1. an O vacancy with added N near the interface of amorphous SiO2 on amorphous InGaZnO4, 2.2 Å into the amorphous InGaZnO4 from interface 2: HSE06 hybrid DFT (remark: one site in one model; this method missed its lab check) isotropic 14N hyperfine parameter at the most spin-polarized atom in charge state 0 37.6 MHz
2. V_O–N complex near the a-HfO2/a-InGaZn4O7 interface, 2.7 Å into the amorphous InGaZn4O7 from interface 1: HSE06 hybrid DFT (remark: one site in one model; the defect moves or rebonds away from this site; its depth differs with its charge; this method missed its lab check) isotropic 14N hyperfine parameter at the most spin-polarized atom in charge state +4 53.8 MHz
3. vacant Al site near the interface of Si3N4 on both polar faces of Al0.25Ga0.75N, 3.9 Å into the Al0.25Ga0.75N from interface 2, the N face, (000-1), of Al0.25Ga0.75N against Si3N4, at a site bonded to 4 N: HSE06 hybrid DFT (remark: one site in one model; this method missed its lab check) isotropic 14N hyperfine parameter at the most spin-polarized atom in charge state -2 33.4 MHz